Simulation summary

* LuIrH3 [Cmcm]: r2SCAN Lu 5d contribution to N(E_F) in states per eV per Lu atom 0.14, Lu 4f contribution to N(E_F) in states per eV per Lu atom 0.001, Ir 5d contribution to N(E_F) in states per eV per Ir atom 0.15, H 1s contribution to N(E_F) in states per eV per H atom 0.015
* YPt4CuAl2 [R-3m]: r2SCAN Y 4d contribution to N(E_F) in states per eV per Y atom 0.66, Pt 5d contribution to N(E_F) in states per eV per Pt atom 0.22, Cu 3d contribution to N(E_F) in states per eV per Cu atom 0.15, Al 3p contribution to N(E_F) in states per eV per Al atom 0.40
* rhombohedral Y4RuCu2In [R-3m]: r2SCAN Y 4d contribution to N(E_F) in states per eV per Y atom 0.58, Ru 4d contribution to N(E_F) in states per eV per Ru atom 0.32, Cu 3d contribution to N(E_F) in states per eV per Cu atom 0.088, In 5s contribution to N(E_F) in states per eV per In atom 0.016, In 5p contribution to N(E_F) in states per eV per In atom 0.22
* orthorhombic V12CoGe3 [Pmmm]: r2SCAN V 3d contribution to N(E_F) in states per eV per V atom 1.16, Co 3d contribution to N(E_F) in states per eV per Co atom 0.59, Ge 4s contribution to N(E_F) in states per eV per Ge atom 0.016, Ge 4p contribution to N(E_F) in states per eV per Ge atom 0.15